Simulation summary

We ran AM05 on monoclinic Bi₂CaBaSb₂ (Cm) and found that its density of states N(E) averaged over approximately EF ± 0.2 eV is 0.496 states/eV per atom.
We ran DFT (LDA) on CoCuSn2 (P-6m2) (-3% uniaxial strain along [11-20], other dimensions held) and found that its density of states N(E) averaged over approximately EF ± 0.2 eV is 0.690 states/eV per atom, its elastic strain energy is 8.174 meV per atom and its uniaxial tensile stress (negative in compression) is -5.268 GPa.
We ran DFT (PBEsol) on InNb₂C MAX phase ((11-20) plane strained biaxially by +1.5%) and found that its density of states N(E) averaged over approximately EF ± 0.2 eV is 0.456 states/eV per atom, its elastic strain energy is 7.170 meV per atom and its mean in-plane stress (negative in compression) is 5.116 GPa.
When rhombohedral RuZrPb₂O₆ (R3m) (at the lattice parameters of Pb₂ZrSnO₆) is calculated with DFT (PBE), the density of states N(E) averaged over approximately EF ± 0.2 eV is 0.337 states/eV per atom and the spin polarisation near the Fermi level is -99.25 %.
When B1 AlSb is calculated with DFT (PBEsol), the density of states N(E) averaged over approximately EF ± 0.2 eV is 0.560 states/eV per atom and the average Fermi velocity is 8.866 10⁵ m/s.
When orthorhombic Al₅Nb₃ (Pmmm) is calculated with DFT (PBE), the density of states N(E) averaged over approximately EF ± 0.2 eV is 0.515 states/eV per atom.
We ran DFT (PBE) on tetragonal RuCo (P4/nmm) (at the lattice parameters of CoFe) and found that its density of states N(E) averaged over approximately EF ± 0.2 eV is 1.282 states/eV per atom and its average Fermi velocity is 3.990 10⁵ m/s.
When rock-salt InSb ((001) plane strained biaxially by +1.5%) is calculated with DFT (LDA), the density of states N(E) averaged over approximately EF ± 0.2 eV is 0.603 states/eV per atom, the average Fermi velocity is 10.29 10⁵ m/s and the mean in-plane stress (negative in compression) is 1.866 GPa.
When Au5CuSn2 (Pmm2) is calculated with DFT (LDA), the density of states N(E) averaged over approximately EF ± 0.2 eV is 0.278 states/eV per atom.
When rhombohedral Hf₂CSi (R-3m) (P = 4 GPa) is calculated with DFT (r2SCAN), the density of states N(E) averaged over approximately EF ± 0.2 eV is 0.319 states/eV per atom.
We ran DFT (LDA) on hexagonal Re₃Mo (P-6m2) and found that its density of states N(E) averaged over approximately EF ± 0.2 eV is 1.022 states/eV per atom and its average Fermi velocity is 4.088 10⁵ m/s.
We ran revPBE on cubic AlPtW₆ (Pm-3) ((001) plane strained biaxially by +0.5%) and found that its density of states N(E) averaged over approximately EF ± 0.2 eV is 0.440 states/eV per atom.
We ran DFT (r2SCAN) on CsCl-type OsHf and found that its density of states N(E) averaged over approximately EF ± 0.2 eV is 0.143 states/eV per atom.
We ran LAK on tetragonal CuSn₂ (I4/mmm) and found that its density of states N(E) averaged over approximately EF ± 0.2 eV is 0.389 states/eV per atom.
When Sn5C4Ge (R3m) (at 20 GPa) is calculated with DFT (LDA), the density of states N(E) averaged over approximately EF ± 0.2 eV is 0.131 states/eV per atom.
We ran DFT (PBEsol) on cubic Co₃Nb (Pm-3m) (at the lattice parameters of NbIr₃) and found that its density of states N(E) averaged over approximately EF ± 0.2 eV is 1.041 states/eV per atom, its average Fermi velocity is 2.063 10⁵ m/s, its spin polarisation near the Fermi level is -89.97 %, its Hill-averaged shear modulus GH is 51.16 GPa, its aggregate Young's modulus Y (VRH) is 123.3 GPa and its elastic stiffness c11 is 108.9 GPa.